Simulation summary

When a neutral Sb-site vacancy in Sb2S3 (diantimony trisulfide) in #166 (under -0.5% of biaxial strain in the (0001) plane, 35-atom cell) is calculated with PBE+D3(BJ), the mean outward shift of the defect site's first shell of neighbours is 0.049 Å and the largest shift of a host atom is 0.128 Å.

We ran DFT (PBEsol) on a neutral Nb-site vacancy in Sr3Nb2TiO9 in #164 (30-atom cell) and found that its mean outward shift of the defect site's first shell of neighbours is 0.106 Å and its largest shift of a host atom is 0.356 Å.

When a neutral N-site vacancy (site 2 of 5) in Al6N5P in #156 (36-atom cell) is calculated with DFT (PBEsol), the mean outward shift of the defect site's first shell of neighbours is -0.032 Å and the largest shift of a host atom is 0.134 Å.

We ran DFT (PBEsol) on a neutral Si-site vacancy (site 1 of 3) in ordered Sn0.25Ge0.375Si0.375 in #156 (32-atom cell) and found that its mean outward shift of the defect site's first shell of neighbours is -0.504 Å and its largest shift of a host atom is 1.510 Å.

We ran DFT (PBEsol) on a neutral Mn-site vacancy in Mn2Co4GaSi in #166 (32-atom cell) and found that its mean outward shift of the defect site's first shell of neighbours is -0.010 Å and its largest shift of a host atom is 0.045 Å.

When a neutral Pd vacancy (4-fold site) in SrPd2As2 in P4/nmm (30-atom cell) is calculated with DFT (PBE), the mean outward shift of the defect site's first shell of neighbours is 0.044 Å and the largest shift of a host atom is 0.092 Å.

When a neutral Sn-site vacancy in PdInSn in #156 (27-atom cell) is calculated with DFT (PBE), the mean outward shift of the defect site's first shell of neighbours is -0.391 Å and the largest shift of a host atom is 0.849 Å.

We ran DFT (PBEsol) on a neutral Nb-on-Ta antisite in TaNbC2 in P4/mmm (32-atom cell) and found that its mean outward shift of the defect site's first shell of neighbours is 0.011 Å and its largest shift of a host atom is 0.011 Å.

When a neutral single vacancy in fcc hafnium metal (27-atom cell) is calculated with DFT (PBE), the mean outward shift of the defect site's first shell of neighbours is 0.054 Å and the largest shift of a host atom is 0.054 Å.

We ran DFT (r2SCAN) on a neutral Ga vacancy in GaAlP2 in P3m1 (36-atom cell) and found that its mean outward shift of the defect site's first shell of neighbours is -0.023 Å and its largest shift of a host atom is 0.042 Å.

When a neutral S-on-Se antisite (site 4 of 6) in In8TeSSe6 in P3m1 (48-atom cell) is calculated with r2SCAN+D3(BJ), the mean outward shift of the defect site's first shell of neighbours is -0.058 Å and the largest shift of a host atom is 0.060 Å.

When a neutral vanadium-site vacancy in L21 VFe2Sn (32-atom cell) is calculated with DFT (PBEsol) (remark: not the ground state), the mean outward shift of the defect site's first shell of neighbours is 0.109 Å and the largest shift of a host atom is 0.109 Å.

When a neutral Sn vacancy in Heusler LiAg2Sn in Fm-3m (32-atom cell) is calculated with DFT (PBEsol), the mean outward shift of the defect site's first shell of neighbours is -0.256 Å and the largest shift of a host atom is 0.256 Å.

When a neutral Li-on-Ag antisite defect in Li2AuAgCd4 in #160 (32-atom cell) is calculated with DFT (PBE), the mean outward shift of the defect site's first shell of neighbours is -0.020 Å and the largest shift of a host atom is 0.370 Å.

When a neutral Ga vacancy (next to 1 Ga and 3 S) in InGaSSe in P3m1 (32-atom cell) is calculated with PBE+D3(BJ), the mean outward shift of the defect site's first shell of neighbours is 0.048 Å and the largest shift of a host atom is 0.657 Å.

When a neutral Ge-on-Si antisite defect in WGeSi in #107 (under -1% of biaxial strain in the (001) plane, 27-atom cell) is calculated with DFT (PBE), the mean outward shift of the defect site's first shell of neighbours is 0.020 Å and the largest shift of a host atom is 0.025 Å.